* wurtzite ZnO (P63mc), at 2.5 GPa: DFT (PBEsol) directionally averaged hole effective mass (harmonic mean) 0.402 m0 [observed: ZnO (P63mc) at ambient pressure: hole mass 0.59 m_e (overall value)]
* trigonal BaAlGeH (P3m1): DFT (r2SCAN) (remark: doubtful) directionally averaged hole effective mass (harmonic mean) 0.819 m0
* tetragonal TiSi2C3 (I-4m2), +2% isotropic strain within the (001) plane: GLLB-SC directionally averaged hole effective mass (harmonic mean) 0.757 m0
* B2PSb (R3m): PBE+D3 directionally averaged hole effective mass (harmonic mean) 0.256 m0